Computed values

PBEsol0+SOC gives LaAsO3 (space group No. 160) a bulk modulus of 55 GPa.

SevenNet-0 (machine-learned potential) gives Ni5MgAs (space group No. 123) a formation enthalpy of -0.18 eV/atom.